Compound	Case	Theory	Remark	Result
interstitial H near the interface of amorphous Al2O3 on amorphous InGa3Zn2O8	5.7 Å into the amorphous Al2O3 from interface 2, bonded to 1 O at charge +1, bonded to 2 Al at charge -1	hybrid DFT (HSE06)	one site in one model; one charge is only metastable; its depth differs with its charge; this method missed its lab check	transition level above valence band of amorphous InGa3Zn2O8 (+1/-1) 3.89 eV; transition level below conduction band of amorphous InGa3Zn2O8 (+1/-1) -1.03 eV; transition level above valence band of amorphous Al2O3 (+1/-1) 3.62 eV; transition level below conduction band of amorphous Al2O3 (+1/-1) 1.82 eV
Mg on Ga's site with added H near the interface of amorphous HfO2 on amorphous InGa3Zn2O8	2.9 Å into the amorphous InGa3Zn2O8 from interface 1	HISS	one site in one model; the same calculation in HSE06 missed its lab check	transition level above valence band of amorphous InGa3Zn2O8 (+2/0) 1.74 eV